Simulation summary

Within r2SCAN, CaAgCuCl4 [P4/mmm] is found to have a crystallographic density D_x of 3.58 g cm⁻³, a formation energy with respect to competing phases of 185 meV atom⁻¹ and a cohesive energy per atom of 3.35 eV atom⁻¹.
Within r2SCAN, Y₃Rh₂Ge [Cmcm] is found to have an E_f of -0.88 eV atom⁻¹.